crystal	symmetry	system	theory	remark	result	experiment
Co4LaSc3Te4	P-43m, No. 215	-	PBEsol	-	electron effective mass 0.64 mₑ	-
Al3AsSb2	P3m1	(11-20) surface, 10.6 Å film	PBE+D3(BJ)	doubtful: it includes the strain energy of another functional's geometry	surface energy σ 0.75 J m-2	-
orthorhombic antimony(III) oxide	Pccn, No. 56	-	MACE-MPA-0 (machine-learned potential)	-	formation energy from the elements -1.50 eV atom⁻¹	formation enthalpy -708.6 kJ/mol, or -1.469 eV/atom (valentinite, 298.15 K)
ZnAl2O4	I41/amd	Co substituting for Al, 1 in 8	HSE06	-	calculated maximum bandgap in the neighbourhood of the Fermi energy 4.565 eV; calculated gap between the highest occupied and lowest unoccupied levels 4.565 eV	-
Al8C3Si3	Cm, No. 8	-	LDA	-	formation energy from the elements 0.18 eV atom⁻¹	-
NbS2Se2W	-	As-on-Se substitution (next to 2 Nb and 1 W) in a sheet, doped with 8.33% arsenic, biaxially strained in-plane by +1.6%	PBEsol	-	mean density of states in a window of roughly ±0.4 eV centred on E_F 0.459 states/eV per atom	-
beta-silicon nitride	-	(0001) surface, 4.4 Å slab	LDA	-	calculated electronic band gap 1.19 eV	bulk Si3N4 (amorphous): band gap 5.0 eV (approximate value)
AsIn2N	P3m1, No. 156	(11-20) surface, 3.9 Å slab	PBE+D3(BJ)	-	ionization potential (IP) 5.08 eV	-
layered alpha-lithium aluminum oxide	-	neutral Al-site vacancy, calculated in a cell of 28 atoms	PBEsol	-	mean radial displacement of the defect's first coordination shell (positive outward) 0.124 angstrom; largest host-atom relaxation distance 0.139 angstrom	-
Ge2SeTe	P21/m	sheet, 1 layer	HSE06@PBE	-	conduction band minimum below the vacuum level 3.15 eV	-
HfNTi	Pmn2_1, No. 31	-	AM05	-	mean density of states in a window of roughly ±0.2 eV centred on E_F 0.469 states/eV per atom	-
ZrO2	P42/nmc	-	PBE0@PBE	-	calculated smallest direct gap 6.901 eV	ZrO2 (tetragonal, P42/nmc): smallest direct gap 5.87 eV (film, nanostructure, 5 nm layers in Al2O3 nanolaminate, Al2O3 absorption subtracted, optical transmission and reflection)
Bi2CuKO6	R32, No. 155	-	SevenNet-l3i5 (machine-learned potential)	-	maximum phonon frequency at Γ (simulation cell) 541.7 cm^-1	-
bcc Fe	Im-3m	neutral N interstitial, 32-atom cell, from the pure elements	r2SCAN	doubtful: it includes the strain energy of another functional's geometry	defect formation enthalpy ΔH_f 0.37 eV	-
B2NP	R3m, No. 160	(11-20) surface, 5.8 Å slab	SevenNet-0 (machine-learned potential)	-	surface energy σ -0.15 J m-2	-
ordered GaAs0.4Sb0.6	R3m, No. 160	(11-20) surface, 8.5 Å slab	PBE	-	ionization potential (IP) 4.68 eV	-